First-principles data

formula	space group	system	experiment	functional	remark	result
Ti2BN	No. 63	-	-	r²SCAN, at 300 K with vibrations	-	mean atomic volume at T = 300 K (r²SCAN, lattice vibrations included) 10.19 Å3/atom
UTc3C	Pm-3m	substrate: MgO(001)	-	r2SCAN meta-GGA	-	epitaxial strain on MgO(001) (best simple match) 1.3 %; misfit strain for the best symmetry-preserving match to MgO(001) 1.3 %; lattice mismatch strain with MgO(001) for the best simple match that retains symmetry 1.3 %; area of the smallest interface cell matching the MgO(001) substrate to within 2% 18 Å²
Sr2H2IBr	No. 99	-	-	r²SCAN+rVV10	-	crystal density 4.50 g/cm3; energy relative to the most stable decomposition products 6 meV/atom; E_coh per atom 3.42 eV atom⁻¹
Fe2SeS2	No. 44	-	-	r²SCAN+rVV10	-	formation energy -0.41 eV atom⁻¹
Li2PdAu	No. 139	pair: Au Pd	-	PET-MAD, in a cluster expansion on structures that the potential relaxed and DFT didn't	-	critical temperature for disordering predicted by a machine-learned interatomic potential's cluster expansion 430 K; temperature of complete disorder from a cluster expansion fitted to a machine-learned potential 460 K; proportion of antisites at 1000 K predicted by a cluster expansion of machine learning interatomic potential energies 50 %; chemical ordering energy from a cluster expansion fitted to a machine-learning potential 20 meV/atom
cesium dibromoiodide (CsIBr2)	No. 166	-	-	DD-r²SCANH with spin-orbit coupling	-	computed energy band gap 3.80 eV
YNi2RhPt2	No. 65	-	-	r2SCAN meta-GGA	the magnetic order is undecided	max. atomic moment 0.26 μB; saturation magnetic polarisation Js 0.00 T; abs(P(EF)) 0.0 %; energy advantage of parallel spin alignment over the best alternative arrangement -1 meV per magnetic atom
BaHgTeSe	No. 36	-	-	r2SCAN meta-GGA	-	computed Kane energy at the minimum direct band gap 2.61 eV; computed blueshift of the optical absorption onset from the electronic band gap 0.05 eV
alpha-potassium tetrabromozincate	-	-	-	r²SCAN+rVV10	-	computed energy band gap 4.27 eV
beta-erbium dihydride	-	-	density 8.36 g/cm³ (fluorite)	r2SCAN meta-GGA	-	crystal density 8.49 g/cm3; energy relative to the most stable decomposition products -27 meV/atom; DOS at the Fermi level 0.20 per eV per atom
ScKrF3	No. 221	-	-	rev-vdW-DF2	-	magnetic moment 0.00 μB per atom
Sr3GeN	No. 62	-	-	r²SCAN+rVV10	-	crystal density 4.35 g/cm3; energy relative to the most stable decomposition products 21 meV/atom; E_coh per atom 3.66 eV atom⁻¹; DOS at the Fermi level 0.22 per eV per atom